First-principles data

## trigonal Se2SnTe2Ti [P3m1]
r2SCAN+rVV10 results
remark: doubtful: it includes the strain energy of another functional's geometry
formation energy: -0.47 eV/atom

## orthorhombic Cu3Au3InSn intermetallic [Pmm2]
DFT (PBEsol) results
formation energy: 0.10 eV/atom

## monoclinic Pb3SSe2 [C2/m]
r2SCAN meta-GGA results
formation energy: -0.68 eV/atom

## trigonal AlAs6BIn4 [P3m1]
PET-OMAD-S (machine-learned potential) results
formation energy: -0.02 eV/atom

## Sr2Sc2CAs2 [P-6m2]
SevenNet-l3i5 (machine-learned potential) results
formation energy: -0.55 eV/atom

## orthorhombic Cd5SSe2Te2 [Imm2]
DFT-LDA results
formation energy: -0.47 eV/atom

## trigonal C2SiW [P3m1]
DFT-LDA results
remark: doubtful: it includes the strain energy of another functional's geometry
formation energy: 0.24 eV/atom

## SiZr2NbO8 [P-4m2]
MACE-MPA-0 (machine-learned potential) results
formation energy: -2.83 eV/atom

## Sr2MgIrO6 [Fm-3m]
LAK results
remark: doubtful: it includes the strain energy of another functional's geometry
formation energy: -2.33 eV/atom

## monoclinic Al3Ga3N4P2 [Cm]
PET-OMat-S (machine-learned potential) results
formation energy: -0.65 eV/atom

## β-Ni3Sb
DFT (PBE) results
formation energy: -0.09 eV/atom
experiment: Ni3Sb (δ, Pmmn): formation enthalpy = -75.3 kJ/mol

## trigonal ReS3TeW [P3m1]
PBE+D3(BJ) results
formation energy: -0.40 eV/atom

## monoclinic platinum mercury oxide PtHgO2 [P21/c]
DFT (PBE) results
remark: doubtful: it includes the strain energy of another functional's geometry
formation energy: -0.29 eV/atom

## orthorhombic ZrSiO4 (zirconium silicate) [Pmc21]
MACE-MPA-0 (machine-learned potential) results
formation energy: -2.92 eV/atom
experiment: ZrSiO4 (phase not stated): formation enthalpy = -2033 kJ/mol, or -3.512 eV/atom (298 K)

## tetragonal GeSeSnTe [P4/mmm]
DFT (PBEsol) results
remark: doubtful: it includes the strain energy of another functional's geometry
formation energy: -0.22 eV/atom

## trigonal GeIr2Ni2Si [P3m1]
PET-OMat-S (machine-learned potential) results
formation energy: -0.25 eV/atom

## hexagonal tantalum indium sulfide TaInS2 [P-6m2]
DFT (PBE) results
formation energy: -0.87 eV/atom

## monoclinic ordered GaAs0.6Sb0.4 [C2]
PET-OMAD-S+D3(BJ) (machine-learned potential) results
formation energy: -0.18 eV/atom

## trigonal mercury beryllium sulfide HgBeS2 [P3m1]
PET-OMat-S (machine-learned potential) results
formation energy: -0.44 eV/atom

## hexagonal lithium magnesium arsenide LiMg4As3 [P-6m2]
PET-OMAD-S (machine-learned potential) results
formation energy: -0.38 eV/atom

## Zr3SiO8 [Pmmm]
SevenNet-l3i5 (machine-learned potential) results
formation energy: -2.81 eV/atom

## trigonal Re3Se2Te6W [P3m1]
rev-vdW-DF2 results
formation energy: 0.09 eV/atom

## trigonal ordered In0.5Ga0.5Bi [P3m1]
r2SCAN meta-GGA results
remark: doubtful: it includes the strain energy of another functional's geometry
formation energy: -0.02 eV/atom

## cubic lithium niobium sulfide Li3NbS4 [P-43m]
DFT (PBEsol) results
formation energy: -1.13 eV/atom